| Crystal | System | Theory | Remark | ¹⁷O QCC (C_Q) [MHz] |
|---|---|---|---|---|
| InGaZnO4 (amorphous, low density, 5.53 g/cm³) | O atom (bonded to 2 In, 1 Ga and 2 Zn; to 1 In, 1 Ga and 2 Zn without the defect; 2.54 Å from the defect) at an O vacancy holding one H (charge +1; as H on metal; the missing O was bonded to 3 In and 1 Ga; nearest metals Ga at 1.9 Å, In at 2.3 Å, In at 2.4 Å, In at 2.5 Å and In at 3.0 Å) | HSE06 on r²SCAN geometries | such values missed their lab check; a learned potential made the glass | 0.91 |